{"compound": "Mo₂Ca₂Sr₃BaO₁₂", "space_group": "P4̄m2", "method": "PET-OMAD-S (machine-learned potential)", "remark": "doubtful: the cell and its end members may not have kept one structure", "excess enthalpy over a mechanical mixture of Fm3̄m Ba₂CaMoO₆ and Fm3̄m Sr₂CaMoO₆ [meV per atom]": 0.821}